{"formula": "diffusion of F on interstitial sites along the (110) twin boundary in NiSi of MnP type", "xc": "RPBE", "remark": "not checked against measurements; a path might leave an antisite behind; some host atoms leave their sites in the lowest form", "diffusion barrier along [001] [eV]": 1.03, "diffusion barrier along [1-10] [eV]": 1.03, "minimum migration barrier over directions, relative to the bulk value [eV]": 0.43, "migration barrier in the easiest direction minus the bulk's, plus the segregation energy [eV]": -0.42}
{"formula": "TaC", "sg": "Fm-3m", "case": "Bi migration by the vacancy mechanism, on Ta's site, paired with a vacancy of Ta", "xc": "r2SCAN", "remark": "not checked against measurements; a saddle isn't fully relaxed; activation energies built on it missed their lab check", "migration energy for three-dimensional diffusion [eV]": 4.92, "E_saddle,max (solute hops) − E_min (solute–vacancy pair) [eV]": 2.56}
{"formula": "cubic O3Y2", "sg": "Ia-3", "case": "diffusion of interstitial Ti, path: the lowest for long-range travel, charge +4", "xc": "r2SCAN", "remark": "depends on the cell's size; not checked against measurements", "migration energy [eV]": 1.95, "volume of migration, defined as +∂E_m/∂p [Å^3]": -1.4, "biaxial strain sensitivity of the activation energy for migration, (001) plane, tension positive, signed minimum over orientations [meV/%]": -186, "maximum ∂E_m/∂ε_biax over orientations, (001) plane, tensile strain positive [meV/%]": 142, "lowest (signed) strain coefficient of the migration energy among orientations, under uniaxial tension along [110] [meV/%]": -166, "largest (most positive) strain coefficient of the migration energy among orientations, under uniaxial tension along [110] [meV/%]": 152}
{"formula": "diffusion of the pair of substitutional Ti and a vacancy on Rh sites in bulk CsCl-type RhAl", "xc": "RPBE", "remark": "not checked against measurements; not relaxed in its magnetic state", "E_m [eV]": 3.41}
{"formula": "AlIr", "sg": "Pm-3m", "case": "vacancy-mediated migration of Cr, occupying the Ir lattice site, associated with a missing Ir atom", "xc": "r2SCAN", "remark": "not checked against measurements; the ideal crystal is unstable in this method; an upper bound; activation energies built on it missed their lab check", "migration energy for three-dimensional diffusion [eV]": 5.16, "E_saddle,max (solute hops) − E_min (solute–vacancy pair) [eV]": 2.83}
{"formula": "diffusion of the interstitial F along the Σ11 (113)[1-10] symmetric tilt grain boundary in fluorite CoSi2", "xc": "PBEsol", "remark": "not checked against measurements; some host atoms leave their sites in the lowest form", "diffusion barrier along [33-2] [eV]": 3.25}
{"formula": "N6Ta5", "sg": "P6_3/mcm", "case": "diffusion of interstitial Zn", "xc": "RPBE on r2SCAN geometries", "remark": "not checked against measurements; a lower path may be missing; may be a little too low, as the path may rely on the cell's periodic images", "activation energy for migration within the (001) plane [eV]": 3.59, "upper limit on the migration energy for diffusion in all three dimensions [eV]": 7.54, "highest saddle-point energy along the Zn diffusion path relative to bulk Zn [eV]": 6.38}
{"formula": "C2SiTi3", "sg": "P6_3/mmc", "case": "vacancy-mediated migration of Ca, occupying the Si lattice site, associated with a missing Si atom", "xc": "PBEsol on r2SCAN geometries", "remark": "not checked against measurements; activation energies built on it missed their lab check", "activation energy for migration within the (001) plane [eV]": 0.99, "E_saddle,max (solute hops) − E_min (solute–vacancy pair) [eV]": 0.79}